First-principles data

Calculations on the etch step (*O)GeF3 + HCl(g) → *OH + GeClF3(g) (HCl breaking the last Ge-O back bond; once the site has reacted with 2 HF; Ge in place of the reacting Si atom; the site also has a dative bond to *OH) on hydroxylated α-cristobalite SiO₂(101) (4.9 OH/nm², single silanols) (1.63 nm² surface cell) with HSE06-D3(BJ)//r²SCAN+rVV10 with a ωB97M-V cluster correction (remark: not checked against measurements) yield a reactant adsorption energy (negative if bound) of -0.41 eV, an E_rxn (non-interacting products minus non-interacting reactants) of 0.00 eV and an E(adsorbed products) − E(separated reactants) of -0.51 eV. Calculations on the reaction SiC* → C* + Si* on Si-terminated MnP-type RhSi(011) (axes b < a < c) with harmonic transition-state theory on RPBE//rev-vdW-DF2 (remark: the surface itself rearranges) yield a log10(k_f/s⁻¹) at 200 °C of 12.1, a log10(k_f/s⁻¹) at 300 °C of 12.2 and a log10(k_f/s⁻¹) at 400 °C of 12.3. Calculations on a Mn-for-Si substitution in 4H-SiC (4H structure, k site of the Si sublattice, defect charge -2, 5 unpaired spins, scattering by free electrons and holes omitted, mean over crystal directions) with HSE06 (partly with r²SCAN force constants) + T-matrix and Boltzmann transport (remark: the same calculation in r2SCAN missed its lab check on dopants that give free carriers; the defect's scattering is probably a little low; leaves out scattering by the defect's spin or reorientation) yield a lattice thermal conductivity (LTC) with 1 × 10^17 defects/cm^3 at T = 300 K of 469 W/m·K, a lattice thermal conductivity (LTC) with 1 × 10^18 defects/cm^3 at T = 300 K of 453 W/m·K, a lattice thermal conductivity at 300 K for a defect concentration of 1 × 10¹⁹ cm⁻³ of 374 W/m·K, a lattice thermal conductivity κ_L (300 K, 1e20 defects/cm³) of 220 W/m·K and a κ_L at 300 K with 1 × 10²¹ defects/cm³ of 99.4 W/m·K. With PBEsol (partly with r²SCAN force constants) + T-matrix and Boltzmann transport, we obtain for a Zn-for-B substitution in BN (F4̄3m) (net charge: +1, unpaired electrons: 2, free-carrier scattering omitted) (remark: the same calculation in r2SCAN missed its lab check on dopants that give free carriers; the defect's scattering is probably a little low; leaves out scattering by the defect's spin or reorientation; rough, as its spin state depends on the k-points) a lattice thermal conductivity (LTC) with 1 × 10^17 defects/cm^3 at T = 300 K of 863 W/m·K, a lattice thermal conductivity (LTC) with 1 × 10^18 defects/cm^3 at T = 300 K of 822 W/m·K, a lattice thermal conductivity at 300 K for a defect concentration of 1 × 10¹⁹ cm⁻³ of 648 W/m·K, a lattice thermal conductivity κ_L (300 K, 1e20 defects/cm³) of 311 W/m·K and a κ_L at 300 K with 1 × 10²¹ defects/cm³ of 91.3 W/m·K. With r²SCAN+rVV10, we obtain for a shorted capacitor of tetragonal (P4mm) PbTiO3 (001) between Pt(001) electrodes (16 cation planes thick, ending in TiO2 below and PbO above, fcc Pt strained to fit the film, abrupt single-domain model, polarized away from the top interface, planes counted from the interface that the polarization points away from) (remark: not checked against measurements) a cation ⟨q_Bader⟩ in cation layer 1 of 1.40 e, a cation ⟨q_Bader⟩ in cation layer 2 of 2.29 e, a cation ⟨q_Bader⟩ in cation layer 3 of 1.43 e, a cation ⟨q_Bader⟩ in cation layer 4 of 2.30 e, a cation ⟨q_Bader⟩ in cation layer 5 of 1.43 e and a cation ⟨q_Bader⟩ in cation layer 6 of 2.30 e. Calculations on N on O's site in amorphous InGaZnO4 (charge -1, as a nitride ion, with N bonded to Ga at 1.88 Å, Zn at 1.94 Å, Zn at 2.07 Å, In at 2.26 Å) with r2SCAN (remark: a learned potential made the glass) yield a highest harmonic LVM wavenumber of the defect in a rigid host of 659 1/cm and a Bader effective charge of that N of -1.55 e. Calculations on gaseous hmds (name: bis(trimethylsilyl)aminyl radical) with CCSD(T)//ωB97X-D3(BJ) yield an electron affinity (adiabatic) of 2.74 eV. With HSE06 on r²SCAN geometries, we obtain for an O atom (bonded to 3 Ga; 2.96 Å from the defect) at an O vacancy holding two H (charge +2; as one H on metal and a hydroxyl; the missing O was bonded to 3 Ga; nearest metals Ga at 1.8 Å, Ga at 1.9 Å, Ga at 2.2 Å, Ga at 3.4 Å and Ga at 3.7 Å) in amorphous Ga-Zn mixed oxide with a molar Ga-to-Zn ratio of 5:1 (remark: such values missed their lab check; a learned potential made the glass) a ¹⁷O quadrupole coupling C_Q (eQV_zz/h) of 4.31 MHz. With LAK + Boltzmann transport with a constant mean free path, we obtain for the yttrium aluminum silicide YAl₂Si₂ (P3̄m1) (r2SCAN-relaxed structure) (remark: not checked against measurements) a three-axis average of the transverse orbital MR at a field-mean free path product of 100 T nm of 0.67 %, a three-axis average of the transverse orbital MR at a field-mean free path product of 1000 T nm of 28 %, a three-axis-averaged longitudinal orbital magnetoresistance at Bλ = 100 T·nm of 0.63 % and a three-axis-averaged longitudinal orbital magnetoresistance at Bλ = 1000 T·nm of 30 %. Calculations on polar o-Hf₀.₅Zr₀.₅O₂ with 6.25% of the cations replaced by Gd and 1.56% of the O sites left vacant as compensation (film constrained in plane to the (001) net of the polar phase, biaxially strained by 0%, own lowest-energy orientation, alloy modeled by one Hf₁₅Zr₁₅Gd₂O₆₃ SQS) with LDA (remark: not checked against measurements) yield a shortest lattice parameter of the pseudocubic cell of 5.015 Å, a b_pc (a_pc ≤ b_pc ≤ c_pc) of 5.045 Å and a pseudocubic long-axis length of 5.213 Å. Calculations on a C interstitial in beta-Ga₂O₃ (C2/m) (total spin moment of 0 μB in the 0 charge state and 1 μB in the -1 charge state, with a metastable structure in the 0 charge state) with r2SCAN (remark: a lower electronic state was found; one vibration describes it poorly; such barriers missed their lab check, and real ones can be far lower) yield a ΔE_b for electron capture, q = 0 (classical, from potential energy curves along the configuration coordinate) of 1.92 eV. Calculations on the aqueous oxidation of the Si-Si bond of Si(SiH3)2(OH)-SiH3 (a cluster model of silicon) by H2O2 with F⁻ (3 further explicit waters, etchant at 1 mol/L, its parts already together, multistep oxidation) with ωB97M-V/C-PCM//B3LYP-D4 (remark: this method missed its lab check) yield an overall free-energy barrier ΔG‡ (25 °C, largest climb from the reactants or any earlier minimum) of 69.1 kJ/mol and a log10 of the reaction rate per bond in 1/s from the Eyring equation at 25 °C with the preassociated etchant complex at 1 M of 0.7. With r²SCAN+rVV10, we obtain for the reaction MeOH → OMe* + H* (dissociative adsorption) on bare β-Si3N4(0001) (1.50 nm² supercell) (remark: not checked against measurements) a reactant adsorption energy (negative if bound) of -1.74 eV, a reaction energy relative to the separated reactants of -3.51 eV and a reaction energy (from the separated reactants to the product, at the best site found) of -4.01 eV. Calculations on Sc-substituted InGaZnO₄ (R3m, 25% of the Zn sublattice, 3.1×10²¹ cm⁻³) (crystal with separate Ga and Zn layers, neutral dopants in a periodic supercell, undoped r2SCAN lattice parameters, without SOC) with HSE06 on r²SCAN geometries (remark: this method missed its lab check) yield an electron conductivity effective mass of 0.613 m0 and an unscreened plasma frequency of 2.63 eV. With r²SCAN + transition-state theory with a kT/h prefactor, we obtain for V_O near the a-Al₂O₃/a-InGaZn₄O₇ interface (6.7 Å into the amorphous InGaZn4O7 from interface 2, total charge +1, reaction: H in the O vacancy → the vacancy + H on a nearby anion) (remark: one path at one site in one model; not checked against measurements) a log10 of the ZPE-corrected forward rate constant in s⁻¹ at 125 °C of -3.3 and a log10 of the ZPE-corrected forward rate constant in s⁻¹ at 400 °C of 3.6. Calculations on H_i in a-In-Ga-O (In:Ga = 1:2) (charge: -1, H–Ga bonds: 1.53 Å and 1.89 Å, nearest O to H: 2.31 Å) with r2SCAN (remark: a learned potential made the glass; this method's wavenumbers just missed their lab check) yield a frequency of the highest harmonic H mode of 2130 1/cm and a net Bader charge of H of -0.42 e. Calculations on the aqueous equilibrium [Ru(NH3)4(H2O)2]³⁺ + NH3 ⇌ [Ru(NH3)5(H2O)]³⁺ + H2O with LC-ωPBE-D3(BJ)/SMD//B3LYP-D4 with no outer waters (remark: the same calculation in ωB97M-V/SMD missed its lab check; the method's mean absolute error on like measurements is 8.8 log units) yield a log stability constant (log₁₀ K) at 25 °C of 9.2. With r2SCAN, we obtain for a Ta interstitial in monoclinic HfO₂ (total spin moment of 0 μB in the +3 charge state and 1 μB in the +2 charge state) (remark: the spin is unsure) a total mass-weighted distortion ΔQ (+3/+2) of 2.68 amu^½ Å and a largest single-atom relaxation between charge states +3 and +2 of 0.16 Å. With rev-vdW-DF2//r²SCAN+rVV10, we obtain for NF3 adsorbed on Ge(100)-(2×1), with one Cl on each dimer atom (coverage 0.78 per nm², intact) (remark: not checked against measurements; at best metastable, as a reacted form is lower in r2SCAN+rVV10) a ΔE_ads (negative means binding) of -0.12 eV. Calculations on the gas-phase reaction Sr(NMe2)2 → Sr(NMe2) + NMe2 with a collision-limit estimate on ωB97M(2)//PBE0-D3(BJ) (remark: not checked against measurements) yield an upper limit of log10 k∞ (k∞ in s⁻¹) at 200 °C of -7.5, an upper limit of log10 k∞ (k∞ in s⁻¹) at 300 °C of -2.9 and an upper limit of log10 k∞ (k∞ in s⁻¹) at 400 °C of 0.3. With rev-vdW-DF2, we obtain for SiH4 adsorbed on Mo(110) precovered with 8.9 Cl per nm² (1.12 nm² cell) (remark: an adsorbed state may be short-lived; it may split as it lands) a d_Si–H of the adsorbed species of 1.49 Å. Calculations on Y-doped wurtzite Ga₀.₇₅Sc₀.₂₅N with Y on 16.7% of cation sites (cell and ions relaxed to zero stress, one Ga₂₈Sc₁₂Y₈N₄₈ SQS cell, single ferroelectric domain) with r2SCAN (remark: not checked against measurements) yield a stiffness matrix element C11 of 243 GPa, a stiffness matrix element C12 of 134 GPa, a stiffness matrix element C13 of 118 GPa, a stiffness matrix element C33 of 188 GPa and a stiffness matrix element C44 of 72 GPa. Calculations on interstitial B in InAl7N8 (Cm) (an ordered alloy) with HSE06 (remark: a lower state may be missing; this method missed its lab check on levels) yield a ZPL energy for hole capture by the +2 charge state of 2.29 eV, a lattice relaxation energy for hole capture by the +2 charge state of 1.20 eV, a mean phonon energy ħω for hole capture at q = +2 of 88 meV, a HR factor S, lower limit (h⁺ capture, charge state +2) of 13.7, a classical hole capture barrier from the configuration coordinate diagram (initial charge +2) of 0.25 eV and a PL peak position for radiative hole capture by the +2 charge state of 1.09 eV. With PBEsol, we obtain for cluster of 6 Mg atoms on Si(111) terminated by a single H on each top Si atom (unreacted with the surface) (remark: the same calculation in r2SCAN+rVV10 missed its lab check; a larger cell may hold a lower, longer shape) an energy of the heaped or upright form less the flat-lying form of -0.14 eV. With r²SCAN+rVV10//rev-vdW-DF2, we obtain for the ALD surface step NH₃* + O* → NH₂* + OH* on the Al-terminated γ-TiAl(110) slab (remark: not checked against measurements; the slab's lower magnetic state isn't used) a reaction energy E_rxn, non-interacting separate adsorbates of 0.69 eV. Calculations on a Mo interstitial in 1T-HfS₂ with r²SCAN+rVV10 (remark: this charge state isn't settled) yield a nearest-neighbor Mo-S distance (charge state +3) of 2.50 Å, a nearest-neighbor Mo-S distance (charge state +2) of 2.52 Å and a nearest-neighbor Mo-S distance (charge state 0) of 2.52 Å. With harmonic transition-state theory on optB88-vdW//rev-vdW-DF2, we obtain for the elementary step AlFI₂* → AlFI* + I* at the Al/Co-terminated (110) surface of CoAl (remark: the same calculation in rev-vdW-DF2 missed its lab check on barriers; a bond is so stretched that an adsorbate may be little more than its pieces) a log₁₀(k_−1/s⁻¹), reverse step, per site with θ = 1 for each reacting adsorbate, T = 300 °C of 7.5. Calculations on Cu at a substitutional site in C (Fd3̄m) (charge +1, spin 1, about C3v symmetry, nucleus: C with 4 C at 1.52 to 1.55 Å and 1 Cu at 2.48 Å, 2.48 Å from the atom with the most spin, mean of 3 alike) with r²SCAN on HSE06 geometries (remark: in a test radical the isotropic part was over 25% off the all-electron value) yield a ¹³C Fermi contact term a of -6.45 MHz and a ¹³C anisotropic hyperfine parameter b (A∥ = a + 2b) of 0.86 MHz. Calculations on gaseous ZrCl2(NH2)2 (name: diamidodichlorozirconium) with binary-encounter-Bethe (BEB) theory on Hartree-Fock orbitals with an ωB97M-V threshold (remark: not checked against measurements; Hartree-Fock's electronic state may differ from DFT's) yield a maximum total electron-impact ionization cross section of 15.0 Å² and an electron energy E_max at peak ionization cross section of 74 eV. Calculations on LaNiGa₂ intermetallic (Cmmm) (crystal structure from r2SCAN, cell edges a, c, b in order of increasing length) with LAK + Boltzmann transport with a constant mean free path (remark: the same calculation in r2SCAN missed its lab check; so anisotropic that a polycrystal's value can lie far from the mean) yield an initial slope dρ_H/dB of the ordinary Hall resistivity for B ∥ a at 295 K (negative if electron-like) of -0.415 ×10⁻¹⁰ m³/C, an ordinary low-field Hall coefficient R_H for B ∥ b at 295 K (negative for electrons) of 0.053 ×10⁻¹⁰ m³/C, a 295 K low-field ordinary Hall coefficient (B along c, electrons negative, holes positive) of 3.05 ×10⁻¹⁰ m³/C and a direction-averaged initial slope dρ_H/dB of the ordinary Hall resistivity at 295 K (negative if electron-like) of 0.896 ×10⁻¹⁰ m³/C. With PBE0-D3(BJ)//ωB97X-D3(BJ), we obtain for gaseous Ir(NH2)2 (name: diamidoiridium) (remark: not checked against measurements) a vertical IE of 8.01 eV, an EA_vert of 0.98 eV, an electron affinity (adiabatic) of 1.07 eV and an anion vertical electron detachment energy (VEDE) of 1.03 eV. With ωB97M-V//ωB97X-D3(BJ), we obtain for gaseous AlCl2(NH3) (name: amminedichloroaluminium) an Al 3s character of the orbital vacated on vertical ionization of 40 %, an Al 3p character of the orbital vacated on vertical ionization of 27 %, a Cl 3p character of the orbital vacated on vertical ionization of 19 %, a share of the vertical-ionization hole orbital not accounted for by the isolated atoms' occupied shells of 8 % and an RMS radius of the orbital vacated by vertical ionization of 1.9 Å.